Simulation summary

| formula | symmetry | system | theory | theoretical Eg [eV] |
|---|---|---|---|---|
| epsilon1-Cu3Ge | Pmmn | +1% biaxial strain in the (001) plane | BEEF-vdW | 0.0 |